Simulation summary

compound & space group & case & theory & Seebeck coefficient at 900 K (doping 1e+18 per cm³) [μV/K] & Seebeck coefficient at 900 K (doping 1e+19 per cm³) [μV/K] & Seebeck coefficient at 900 K (doping 1e+20 per cm³) [μV/K] & Seebeck coefficient at 900 K (doping 1e+21 per cm³) [μV/K] \\
\hline
Ag₂CdS₂Se₂Si & Fmm2 & free holes & HSE06+SOC & 700 & 502 & 307 & 129 \\
tantalum tetratelluride & P4/mcc & n-type carriers & HSE06+SOC & -11 & -10 & -10 & -6 \\